| Compound | Symmetry | Case | Functional | Remark | Result |
|---|---|---|---|---|---|
| Ta11W | Cmmm | - | N12 | - | DOS within ~0.4 eV of E_F 1.198 states/eV per atom |
| MnPtSe3S | Pm | spins up-up-down | optB86b-vdW | - | DOS within ~0.4 eV of E_F 0.448 states/eV per atom; spin polarisation near the Fermi level -14.00 %; largest single-site spin moment (m_max) 2.766 μB; energy relative to the ferromagnetically initialized state -13.54 meV per Mn atom |
| TaTiNbW4Cr | R-3m | R-3m ordered phase, 0% dissimilar pairs | DFT-PBEsol | - | DOS within ~0.4 eV of E_F 0.819 states/eV per atom; ΔE relative to the R3m configuration 1.284 meV per atom |
| Nb2Co3Ge | P63/mmc | - | hybrid DFT (HSE06) | - | DOS within ~0.4 eV of E_F 0.722 states/eV per atom |
| MnNi10 | C2/m | +1.2% [010] uniaxial strain | vdW-DF2 | - | DOS within ~0.4 eV of E_F 1.464 states/eV per atom; spin polarisation near the Fermi level -30.54 %; largest single-site spin moment (m_max) 2.930 μB |
| Co2Ni2CuRu2 | Pm | - | DFT (r2SCAN) | - | DOS within ~0.4 eV of E_F 1.053 states/eV per atom; spin polarisation near the Fermi level -27.60 %; largest single-site spin moment (m_max) 2.023 μB |
| VCo2Ga | P4/mmm | P4/mmm order with 67% unlike pairs | BEEF-vdW | - | DOS within ~0.4 eV of E_F 0.888 states/eV per atom; spin polarisation near the Fermi level 52.28 %; largest single-site spin moment (m_max) 0.761 μB |
| NiWSe4 | P2/c | +1.5% [100] uniaxial strain | HISS | - | DOS within ~0.4 eV of E_F 0.449 states/eV per atom |
| IrPdNi4Ge4Si2 | I4mm | - | SOGGA | - | DOS within ~0.4 eV of E_F 0.483 states/eV per atom |
| Pt5Al6 | Immm | - | DFT (LDA) | doubtful: the average over energy may be far from the value at the Fermi level itself, and can even change the other way | DOS within ~0.4 eV of E_F 0.308 states/eV per atom |
| Sr4MgZn3 | I4/mmm | - | DFT-PBEsol | - | DOS within ~0.4 eV of E_F 0.747 states/eV per atom; ΔE relative to the P4/mmm configuration -4.209 meV per atom |
| Sb2AsTe | C2/m | sheared by +3% between the [010] and [100] axes | DFT (r2SCAN) | - | DOS within ~0.4 eV of E_F 0.542 states/eV per atom; E_strained − E_unstrained 1.496 meV per atom; shear stress τ 0.594 GPa |
| Ti3GaN2 | P63/mmc | - | HISS | - | DOS within ~0.4 eV of E_F 0.372 states/eV per atom |
| C14H10N4Te4 | P-1 | pressure: 1 GPa | r2SCAN+D3(BJ) | - | DOS within ~0.4 eV of E_F 0.117 states/eV per atom |
| Mo2CrRuN4 | P3m1 | P3m1 order with 9% unlike pairs | r2SCAN+rVV10 | - | DOS within ~0.4 eV of E_F 0.617 states/eV per atom; E_rel (reference: P-3m1 ordering, 18% unlike pairs) 78.17 meV per atom |
| La4IrO7 | C2/m | -4.5% [010] uniaxial strain | DFT (r2SCAN) | - | DOS within ~0.4 eV of E_F 0.116 states/eV per atom; E_strained − E_unstrained 26.64 meV per atom; uniaxial tensile stress (negative in compression) -12.52 GPa |
| In5GaN5As | P3m1 | - | vdW-DF-cx | - | DOS within ~0.4 eV of E_F 0.111 states/eV per atom |
| Ta2Cr2AlC3 | P63/mmc | - | DFT (LDA) | - | DOS within ~0.4 eV of E_F 0.567 states/eV per atom; spin polarisation near the Fermi level 3.10 %; largest single-site spin moment (m_max) 0.309 μB |
| V3S2Te4 | P3m1 | non-spin-polarized | r2SCAN+rVV10 | - | DOS within ~0.4 eV of E_F 0.855 states/eV per atom |
| Sn5Pb4Si3 | P3m1 | on the lattice of Sn5Ge4Si3 | DFT-PBEsol | - | DOS within ~0.4 eV of E_F 0.202 states/eV per atom |
| CuFe5Se8 | F-43m | - | DFT (r2SCAN) | doubtful: the cell isn't fully relaxed | DOS within ~0.4 eV of E_F 0.821 states/eV per atom; spin polarisation near the Fermi level -14.18 %; largest single-site spin moment (m_max) 3.463 μB |
| Pb5Si4C3 | Pm | - | hybrid DFT (HSE06) | - | DOS within ~0.4 eV of E_F 0.204 states/eV per atom |
| Ni8Li3ZnGe4 | I4/mmm | - | hybrid DFT (HSE06) | - | DOS within ~0.4 eV of E_F 0.308 states/eV per atom |
| Ni2Cu4Al9 | P-3m1 | - | LDA (VWN) | - | DOS within ~0.4 eV of E_F 0.241 states/eV per atom |